DFT results

We ran r2SCAN on Ta2WRe [P4/nmm] and found that its spin polarization of the current (negative for minority spin) is 0.00 %, its minimum plasma frequency over all directions is 4.86 eV, its plasma frequency maximized over polarization directions is 5.90 eV, its resistivity × mean free path (ρλ) is 14.0 10⁻¹⁶ Ω m², its resistivity–mean free path product along the most favorable axis is 12.4 10⁻¹⁶ Ω m² and its ρλ figure of merit along the least favorable axis is 18.5 10⁻¹⁶ Ω m².
We ran r2SCAN on In2Sn2Sb3 [R-3m] and found that its spin polarization of the current (negative for minority spin) is 0.00 %, its minimum plasma frequency over all directions is 5.62 eV, its plasma frequency maximized over polarization directions is 5.99 eV, its resistivity × mean free path (ρλ) is 15.4 10⁻¹⁶ Ω m², its resistivity–mean free path product along the most favorable axis is 14.8 10⁻¹⁶ Ω m² and its ρλ figure of merit along the least favorable axis is 16.7 10⁻¹⁶ Ω m².
When Ba3N [P63/mcm] is calculated with r2SCAN+rVV10, the spin polarization of the current (negative for minority spin) is 0.00 %, the rms group velocity of electrons at the Fermi energy is 3.96 10⁵ m/s, the minimum plasma frequency over all directions is 1.98 eV, the resistivity × mean free path (ρλ) is 32.8 10⁻¹⁶ Ω m², the resistivity–mean free path product along the most favorable axis is 26.8 10⁻¹⁶ Ω m² and the ρλ figure of merit along the least favorable axis is 59.4 10⁻¹⁶ Ω m².
When PaOs2 [Fd-3m] is calculated with r2SCAN, the spin polarization of the current (negative for minority spin) is 0.00 %, the minimum plasma frequency over all directions is 3.80 eV, the plasma frequency maximized over polarization directions is 3.80 eV, the resistivity × mean free path (ρλ) is 8.5 10⁻¹⁶ Ω m², the resistivity–mean free path product along the most favorable axis is 8.5 10⁻¹⁶ Ω m² and the ρλ figure of merit along the least favorable axis is 8.5 10⁻¹⁶ Ω m².
When MnP-type nickel monosilicide [Pnma] is calculated with r2SCAN, the spin polarization of the current (negative for minority spin) is 0.00 %, the minimum plasma frequency over all directions is 5.06 eV, the plasma frequency maximized over polarization directions is 5.71 eV, the resistivity × mean free path (ρλ) is 12.9 10⁻¹⁶ Ω m², the resistivity–mean free path product along the most favorable axis is 10.9 10⁻¹⁶ Ω m² and the ρλ figure of merit along the least favorable axis is 15.2 10⁻¹⁶ Ω m².
We ran r2SCAN+rVV10 on InBi3Sb6 [R-3m] and found that its spin polarization of the current (negative for minority spin) is 0.00 %, its rms group velocity of electrons at the Fermi energy is 11.90 10⁵ m/s, its minimum plasma frequency over all directions is 7.49 eV, its resistivity × mean free path (ρλ) is 10.9 10⁻¹⁶ Ω m², its resistivity–mean free path product along the most favorable axis is 10.9 10⁻¹⁶ Ω m² and its ρλ figure of merit along the least favorable axis is 10.9 10⁻¹⁶ Ω m².
We ran r2SCAN on ZrTaC2 [R-3m] and found that its spin polarization of the current (negative for minority spin) is 0.00 %, its minimum plasma frequency over all directions is 6.06 eV, its plasma frequency maximized over polarization directions is 6.60 eV, its resistivity × mean free path (ρλ) is 10.6 10⁻¹⁶ Ω m², its resistivity–mean free path product along the most favorable axis is 9.6 10⁻¹⁶ Ω m² and its ρλ figure of merit along the least favorable axis is 11.1 10⁻¹⁶ Ω m².
When B2 RuAl [Pm-3m] is calculated with r2SCAN, the spin polarization of the current (negative for minority spin) is 0.00 %, the minimum plasma frequency over all directions is 8.03 eV, the plasma frequency maximized over polarization directions is 8.03 eV, the resistivity × mean free path (ρλ) is 5.6 10⁻¹⁶ Ω m², the resistivity–mean free path product along the most favorable axis is 5.6 10⁻¹⁶ Ω m² and the ρλ figure of merit along the least favorable axis is 5.6 10⁻¹⁶ Ω m².
When Li3Sn3S8 [R-3m] is calculated with r2SCAN+rVV10, the spin polarization of the current (negative for minority spin) is -99 %, the rms group velocity of electrons at the Fermi energy is 1.87 10⁵ m/s, the minimum plasma frequency over all directions is 0.77 eV, the resistivity × mean free path (ρλ) is 94.6 10⁻¹⁶ Ω m², the resistivity–mean free path product along the most favorable axis is 56.5 10⁻¹⁶ Ω m² and the ρλ figure of merit along the least favorable axis is 142.7 10⁻¹⁶ Ω m².
When hexagonal titanium diboride is calculated with r2SCAN, the spin polarization of the current (negative for minority spin) is 0.00 %, the minimum plasma frequency over all directions is 3.62 eV, the plasma frequency maximized over polarization directions is 3.87 eV, the resistivity × mean free path (ρλ) is 22.7 10⁻¹⁶ Ω m², the resistivity–mean free path product along the most favorable axis is 21.2 10⁻¹⁶ Ω m² and the ρλ figure of merit along the least favorable axis is 26.4 10⁻¹⁶ Ω m².
When Bi3Se4 [R-3m] is calculated with r2SCAN+rVV10, the spin polarization of the current (negative for minority spin) is 0.00 %, the rms group velocity of electrons at the Fermi energy is 5.41 10⁵ m/s, the minimum plasma frequency over all directions is 1.83 eV, the resistivity × mean free path (ρλ) is 30.4 10⁻¹⁶ Ω m², the resistivity–mean free path product along the most favorable axis is 24.7 10⁻¹⁶ Ω m² and the ρλ figure of merit along the least favorable axis is 55.8 10⁻¹⁶ Ω m².
We ran r2SCAN on L12 TiPd3 and found that its spin polarization of the current (negative for minority spin) is 0.00 %, its minimum plasma frequency over all directions is 2.63 eV, its plasma frequency maximized over polarization directions is 2.63 eV, its resistivity × mean free path (ρλ) is 32.0 10⁻¹⁶ Ω m², its resistivity–mean free path product along the most favorable axis is 32.0 10⁻¹⁶ Ω m² and its ρλ figure of merit along the least favorable axis is 32.0 10⁻¹⁶ Ω m².
We ran r2SCAN on Zn5Ga3Al3 [R3m] and found that its spin polarization of the current (negative for minority spin) is 0.00 %, its minimum plasma frequency over all directions is 7.60 eV, its plasma frequency maximized over polarization directions is 8.80 eV, its resistivity × mean free path (ρλ) is 8.5 10⁻¹⁶ Ω m², its resistivity–mean free path product along the most favorable axis is 7.8 10⁻¹⁶ Ω m² and its ρλ figure of merit along the least favorable axis is 10.6 10⁻¹⁶ Ω m².
When Ag5Zn4Al [R-3m] is calculated with r2SCAN, the spin polarization of the current (negative for minority spin) is 0.00 %, the minimum plasma frequency over all directions is 8.50 eV, the plasma frequency maximized over polarization directions is 8.97 eV, the resistivity × mean free path (ρλ) is 9.4 10⁻¹⁶ Ω m², the resistivity–mean free path product along the most favorable axis is 9.0 10⁻¹⁶ Ω m² and the ρλ figure of merit along the least favorable axis is 10.1 10⁻¹⁶ Ω m².
When TaAu3 [I4/mmm] is calculated with r2SCAN+rVV10, the spin polarization of the current (negative for minority spin) is 0.00 %, the rms group velocity of electrons at the Fermi energy is 6.09 10⁵ m/s, the minimum plasma frequency over all directions is 4.36 eV, the resistivity × mean free path (ρλ) is 15.8 10⁻¹⁶ Ω m², the resistivity–mean free path product along the most favorable axis is 15.5 10⁻¹⁶ Ω m² and the ρλ figure of merit along the least favorable axis is 16.0 10⁻¹⁶ Ω m².
We ran r2SCAN on Ag3Hg [Pm-3m] and found that its spin polarization of the current (negative for minority spin) is 0.00 %, its minimum plasma frequency over all directions is 8.19 eV, its plasma frequency maximized over polarization directions is 8.19 eV, its resistivity × mean free path (ρλ) is 10.0 10⁻¹⁶ Ω m², its resistivity–mean free path product along the most favorable axis is 10.0 10⁻¹⁶ Ω m² and its ρλ figure of merit along the least favorable axis is 10.0 10⁻¹⁶ Ω m².
We ran r2SCAN+rVV10 on Sm3Ni6Sb5 [P21/m] and found that its spin polarization of the current (negative for minority spin) is 0.00 %, its rms group velocity of electrons at the Fermi energy is 3.41 10⁵ m/s, its minimum plasma frequency over all directions is 1.95 eV, its resistivity × mean free path (ρλ) is 23.3 10⁻¹⁶ Ω m², its resistivity–mean free path product along the most favorable axis is 13.7 10⁻¹⁶ Ω m² and its ρλ figure of merit along the least favorable axis is 44.1 10⁻¹⁶ Ω m².
We ran r2SCAN on IrAl4 [C2/m] and found that its spin polarization of the current (negative for minority spin) is 0.00 %, its minimum plasma frequency over all directions is 3.17 eV, its plasma frequency maximized over polarization directions is 4.69 eV, its resistivity × mean free path (ρλ) is 21.5 10⁻¹⁶ Ω m², its resistivity–mean free path product along the most favorable axis is 15.5 10⁻¹⁶ Ω m² and its ρλ figure of merit along the least favorable axis is 28.0 10⁻¹⁶ Ω m².
When IrGe2 [Fm-3m] is calculated with r2SCAN+rVV10, the spin polarization of the current (negative for minority spin) is 0.00 %, the rms group velocity of electrons at the Fermi energy is 8.41 10⁵ m/s, the minimum plasma frequency over all directions is 6.37 eV, the resistivity × mean free path (ρλ) is 10.6 10⁻¹⁶ Ω m², the resistivity–mean free path product along the most favorable axis is 10.6 10⁻¹⁶ Ω m² and the ρλ figure of merit along the least favorable axis is 10.6 10⁻¹⁶ Ω m².
When K2SnNb3O9 [P3m1] is calculated with r2SCAN, the spin polarization of the current (negative for minority spin) is 0.00 %, the minimum plasma frequency over all directions is 2.97 eV, the plasma frequency maximized over polarization directions is 3.18 eV, the resistivity × mean free path (ρλ) is 25.7 10⁻¹⁶ Ω m², the resistivity–mean free path product along the most favorable axis is 24.9 10⁻¹⁶ Ω m² and the ρλ figure of merit along the least favorable axis is 27.5 10⁻¹⁶ Ω m².
When TiW3 [Immm] is calculated with r2SCAN, the spin polarization of the current (negative for minority spin) is 0.00 %, the minimum plasma frequency over all directions is 4.84 eV, the plasma frequency maximized over polarization directions is 6.28 eV, the resistivity × mean free path (ρλ) is 8.9 10⁻¹⁶ Ω m², the resistivity–mean free path product along the most favorable axis is 7.6 10⁻¹⁶ Ω m² and the ρλ figure of merit along the least favorable axis is 11.7 10⁻¹⁶ Ω m².
We ran r2SCAN+rVV10 on ThCu5Sn [Pnma] and found that its spin polarization of the current (negative for minority spin) is 0.00 %, its rms group velocity of electrons at the Fermi energy is 3.04 10⁵ m/s, its minimum plasma frequency over all directions is 1.58 eV, its resistivity × mean free path (ρλ) is 35.6 10⁻¹⁶ Ω m², its resistivity–mean free path product along the most favorable axis is 29.0 10⁻¹⁶ Ω m² and its ρλ figure of merit along the least favorable axis is 57.7 10⁻¹⁶ Ω m².
When Mo2N [I41/amd] is calculated with r2SCAN, the spin polarization of the current (negative for minority spin) is 0.00 %, the minimum plasma frequency over all directions is 5.04 eV, the plasma frequency maximized over polarization directions is 5.34 eV, the resistivity × mean free path (ρλ) is 8.3 10⁻¹⁶ Ω m², the resistivity–mean free path product along the most favorable axis is 8.0 10⁻¹⁶ Ω m² and the ρλ figure of merit along the least favorable axis is 8.9 10⁻¹⁶ Ω m².
We ran r2SCAN on Cu4Zn3Ga [R-3m] and found that its spin polarization of the current (negative for minority spin) is 0.00 %, its minimum plasma frequency over all directions is 8.56 eV, its plasma frequency maximized over polarization directions is 9.05 eV, its resistivity × mean free path (ρλ) is 8.5 10⁻¹⁶ Ω m², its resistivity–mean free path product along the most favorable axis is 8.2 10⁻¹⁶ Ω m² and its ρλ figure of merit along the least favorable axis is 9.4 10⁻¹⁶ Ω m².